CoSi2 [Fm-3m] (fluorite-type structure, under a constant hydrostatic pressure of 8 GPa, in shear on (001) along [110], other stresses relaxed, stress and strain counted from the hydrostatic state) was studied in r²SCAN (remark: past the first instability in r2SCAN), where its normal strain εn across the shear plane at γ = 14% equals -1.6 %, its normal strain εn across the shear plane at γ = 15.8% equals -1.9 %, its normal strain εn across the shear plane at γ = 16.6% equals -2.1 %, its normal strain εn across the shear plane at γ = 17.5% equals -2.1 %, its normal strain εn across the shear plane at γ = 21% equals -2.3 % and its normal strain εn across the shear plane at γ = 24.5% equals -2.2 %.
H-atom loss on electron ionization of gaseous SnHF2 (products: SnF2⁺ + H + 2 e⁻) was studied in r2SCAN-D4//ωB97X-D3(BJ) (remark: not checked against measurements), where its 0 K thermochemical threshold energy equals 11.82 eV.
The reaction Si3H8(g) + H* → Si2H5* + SiH4(g) (exchange with a surface group; the molecule's Si atom gives one of its own H atoms to the leaving group, and takes the surface's) at a surface Si atom on (2×1) phase of H-covered Si(001) (2.36 nm² cell) was studied in RPBE//r2SCAN+rVV10 (remark: not checked against measurements), where its adsorption energy before reaction (negative if bound) equals 0.43 eV, its E_rxn (separated products vs. separated reactants) equals 0.10 eV, its reaction energy from separated reactants to adsorbed products, before desorption equals 0.33 eV and its desorption energy E_des (gaseous product) equals -0.23 eV.
Within r2SCAN with HSE06 band edges, the point defect Nb_Si in orthorhombic Si2ON2 [Cmc21] (remark: less sure for a partly filled d or f shell; the host's gap may be too narrow; this method missed its lab check) is found to have a trap level Et − Ev (+1/0) of 3.31 eV, a trap depth Ec − Et (+1/0) of 3.30 eV, a trap level Et − Ev (0/-1) of 4.82 eV, a trap depth Ec − Et (0/-1) of 1.80 eV, a trap level Et − Ev (-1/-2) of 5.49 eV and a trap depth Ec − Et (-1/-2) of 1.12 eV.
The initial uptake of HfCl4 with no inhibitor on bare Cu(111) versus amorphous InGaZnO4 with 6.9 OH per nm² (precursor at 10 Pa) was studied in transition-state theory on rev-vdW-DF2//r2SCAN+rVV10 (no better than guessing on published processes) (remark: this method missed its lab check on sticking probabilities; first steps on ideal surfaces, not a film's selectivity; one patch of a glass that a learned potential made; the limits are for a further step that takes 1 s or no time; the slab has a lower form; this approach missed its lab check on selectivity; uptake on InGaZnO4 may be too high), where its log10 uptake-rate ratio, Cu(111) over InGaZnO4, at 150 °C (lower bound) equals -8.8, its log10 uptake-rate ratio, Cu(111) over InGaZnO4, at 250 °C (lower bound) equals -10.2, its log10 uptake-rate ratio, Cu(111) over InGaZnO4, at 350 °C (lower bound) equals -11.1, its upper limit of log10 of the uptake rate on Cu(111) over that on InGaZnO4 at 150 °C equals 0.0, its upper limit of log10 of the uptake rate on Cu(111) over that on InGaZnO4 at 250 °C equals 0.0 and its upper limit of log10 of the uptake rate on Cu(111) over that on InGaZnO4 at 350 °C equals -0.1.
An O atom (bonded to 2 In and 2 Ga at 1.97 to 2.22 Å) in InGaZnO4 (amorphous) (defect-free, quenched sample 8) was studied in r2SCAN with semicore states (remark: such values missed their lab check; a learned potential made the glass), where its ¹⁷O QCC (C_Q) equals 2.01 MHz.
solid-state Ir4F20 (molecular crystal, space group P21/c, 2 formula units per primitive cell, hypothetical packing copied from the Rh analogue) was studied in PBE0-D4//rev-vdW-DF2 (remark: the same calculation in rev-vdW-DF2 missed its lab check on differences between like compounds; melting and decomposition are ignored; the crystal's vibrations may need more k-points), where its vapour pressure at 25 °C expressed as log₁₀(p/Pa) equals 0.4, its vapour pressure at 50 °C expressed as log₁₀(p/Pa) equals 1.8, its vapour pressure at 100 °C expressed as log₁₀(p/Pa) equals 4.0, its vapour pressure at 150 °C expressed as log₁₀(p/Pa) equals 5.7 and its T_sub(P_vap = 1 Torr) equals 330 K.
Within HSE06 on r2SCAN geometries, Te substituting for N at an IDB*-type inversion domain boundary on (10-10) in hexagonal AlN [P63mc] (charge +1) (remark: not checked against measurements) is found to have a ΔE_seg (site adjacent to the fault plane, nearest position, negative = segregation favored) of 0.192 eV and a segregation energy at the lowest-energy site near the fault (negative = bound) of -0.112 eV.
Within scalar-relativistic MP2, the isolated neutral B–Ga diatomic system (lowest electronic state found, relative to the separate atoms) (remark: not checked against measurements) is found to have an interatomic potential energy U(r) at r = 0.1 Å of 10848.0 eV, an interatomic potential energy U(r) at r = 0.125 Å of 7528.6 eV, an interatomic potential energy U(r) at r = 0.15 Å of 5449.1 eV, an interatomic potential energy U(r) at r = 0.2 Å of 3090.6 eV, an interatomic potential energy U(r) at r = 0.25 Å of 1906.5 eV and an interatomic potential energy U(r) at r = 0.3 Å of 1263.3 eV.
Within transition-state theory on optB88-vdW//r2SCAN+rVV10, the reaction MoO2Cl2 → MoO2Cl2* (between the inhibitors) at a full inhibitor layer of trimethoxy(propyl)silane (bound by Si(nPr)(OMe)3 → SiC6H15O3* + ½ H2; 1.9 per nm²) on bare Ru(0001) (1.57 nm² cell, gas at 10 Pa) (remark: not checked against measurements; from a constrained structure, not a true saddle; the adsorbed precursor is ionized, so this holds only at about one per cell; the inhibitors move aside, over an unknown barrier; the top may be a constrained point on the way into the layer; with estimated vibrations) is found to have a common logarithm of the forward reaction rate coefficient (per second, from the adsorbed state) at 400 °C of 7.2.
An N atom (in C6H16NSi; bonded to 2 C and Si; accepting an H bond from O) of reacted SiH3(NiPr2) (split into C6H16NSi (on O) and H (on Si)) on a-SiO2 with OH coverage of 4.1 nm⁻² (coverage 0.69 per nm²) was studied in HSE06 ΔSCF on r2SCAN+rVV10 geometries (remark: its lab check passed, but had no case like this; one small patch, and a learned potential made the glass; the surface is metastable, as it has a lower form; other products may be lower), where its N 1s core ionization energy (relative to the vacuum level of the surface with no adsorbate, calibrated using one experimental peak) equals 404.36 eV.
Within PBE0-D3(BJ) on r2SCAN+rVV10 geometries, one Kr atom in hydrogenated amorphous silicon carbonitride (SiCN:H) with 39% H (modelled as Si36N22C28H54) (remark: not checked against measurements; the glass is a bond-switching model) is found to have an incorporation energy at the lowest-energy site (relative to the isolated gas species, negative if bound, median of 5 supercells) of -0.26 eV.
gaseous GaMe2(iBu) (name: isobutyldimethylgallium) was studied in ωB97M-V without VV10//ωB97X-D3(BJ) (remark: not checked against measurements), where its isotropic static electronic polarizability equals 15.8 Å^3.
An O vacancy (charge +1; the missing O was bonded to 1 In, 1 Ga and 1 Zn; nearest metals Ga at 2.0 Å, Zn at 2.2 Å, In at 2.3 Å, In at 2.9 Å and Zn at 3.2 Å) in amorphous In-Ga-Zn oxide (In:Ga:Zn = 2:1:3) was studied in HSE (remark: not checked against measurements; a learned potential made the glass), where its excess energy over the mean of the next higher and next lower charge states (positive means never the ground state) equals 1.27 eV.
the HCOOH* fragmentation step giving HCO* + OH* on an Ir(211) slab was studied in harmonic transition-state theory on rev-vdW-DF2 (remark: this method missed its lab check on barriers), where its log10 k_fwd (s⁻¹) at 200 °C equals 7.0, its log10 k_fwd (s⁻¹) at 300 °C equals 7.8, its log10 k_fwd (s⁻¹) at 400 °C equals 8.4, its lg(k_rev/s⁻¹) at 300 °C, site-normalised, unit coverages equals 0.1 and its log10 of the reactive sticking coefficient at 300 °C equals -0.1.
the reaction CHCCCHC* → CHCC* + CHC* on Si-terminated C49-TiSi2(021) (axes a < c < b) was studied in harmonic transition-state theory on optB88-vdW//rev-vdW-DF2 (remark: the same calculation in rev-vdW-DF2 missed its lab check on barriers; the surface itself rearranges), where its log10 k_fwd (s⁻¹) at 200 °C equals 2.1, its log10 k_fwd (s⁻¹) at 300 °C equals 4.2 and its log10 k_fwd (s⁻¹) at 400 °C equals 5.6.
Within r2SCAN+rVV10, (cyclopentadienyl)tris(dimethylamido)hafnium adsorbed on a full inhibitor layer of isopropanol (bound by iPrOH + OH* → C3H7O* + H2O; 5.0 per nm²), less one molecule per cell, on amorphous HfO2 with 6.7×10¹⁴ OH/cm² (1.19 nm² cell) (remark: one patch of a glass that a learned potential made) is found to have a smallest adsorbate–inhibitor H–H separation of 2.09 Å, a z-position of the precursor Hf relative to the top heavy atom of the undisturbed layer of 2.1 Å and a Q_Bader(adsorbate) of 0.01 e.
Within r2SCAN + T-matrix and Boltzmann transport, the point defect Ge_Ga in wurtzite GaN (charge +1, no free-carrier scattering, 1e20 defects/cm³, averaged over directions) (remark: this method missed its lab check on dopants that give free carriers; the defect's scattering is probably a little low) is found to have a κL (300 K, boundary MFP 20 nm) of 20.1 W/(m·K), a κL (300 K, boundary MFP 100 nm) of 55.6 W/(m·K) and a κL (300 K, boundary MFP 1000 nm) of 127 W/(m·K).
Within HSE, an O vacancy with added N near the interface of amorphous SiO2 on amorphous InGaZnO4 (1.2 Å into the amorphous InGaZnO4 from interface 2) (remark: one site in one model; includes a wider rearrangement of the stack; this method missed its lab check) is found to have a defect level (+2/0) above EV of a-InGaZnO4 of 1.28 eV.
Within ωB97M(2)//PBE0-D3(BJ), the gas-phase reaction TiCl3(NEt2) → TiCl3 + NEt2 (remark: not checked against measurements) is found to have a BDE at 298 K of 317.0 kJ/mol.
thiophene adsorbed on diamond(100)-(2×1), with one H on each dimer atom (coverage 0.99 per nm², intact) was studied in r2SCAN+rVV10, where its E_def,surf equals 0.00 eV, its E_def(adsorbate) equals 0.00 eV, its E_int between the deformed adsorbate and surface equals -0.37 eV and its non-local dispersion part of the adsorption energy equals -0.28 eV.
an O vacancy near the interface of SiO2 on the polar faces of 4H-SiC (3.1 Å into the amorphous SiO2 from interface 1, the Si face, (0001), of 4H-SiC against SiO2, at a site bonded to 2 Si) was studied in TASK (remark: one site in one model; the same calculation in HSE06 missed its lab check), where its trap energy ET − EV for the +2/0 transition, with EV of 4H-SiC equals 0.07 eV.
A Zr atom (bonded to 4 Cl, and to 2 N of the surface) of intact adsorbed ZrCl4 on amorphous Si3N4 surface with 4.3 NH2 and 4.3 NH groups per nm² (coverage 0.86 per nm²) was studied in HSE06 ΔSCF on r2SCAN+rVV10 geometries (remark: its lab check passed, but had no case like this; one small patch, and a learned potential made the glass; the surface is metastable, as it has a lower form; its calibration, in a metal, may not carry over; less sure, as electrons probably drifted into a level that the hole pulls down; less sure for a transition metal in a compound), where its Zr 3d5/2 core ionization energy (relative to the vacuum level of the surface with no adsorbate, calibrated using one experimental peak) equals 186.28 eV.
Within r2SCAN+rVV10, one Kr atom in amorphous silicon oxycarbide with 9% C and no H (modelled as Si42C10O64) (at one cell's lowest site, centred 3.48 Å from the nearest atom of the undisturbed glass, closest contact Kr to O 3.49 Å, at rest) (remark: the glass is a bond-switching model) is found to have a net charge on the Kr atom by Bader partitioning of 0.01 e, a maximum atomic displacement of the glass of 0.01 Å and a distortion energy of the glass matrix of 0.00 eV.